Simulation summary

At the r2SCAN+rVV10, for one domain at 0 K level, AgNd₃SiS₇ (space group P6₃) shows a size of the longitudinal piezoelectric coefficient d along c of 7.5 pC/N.
According to r2SCAN+rVV10, for one domain at 0 K, Cs₂TeS₂ (space group Cmc2₁) has a size of the longitudinal piezoelectric coefficient d along c of 11.2 pC/N.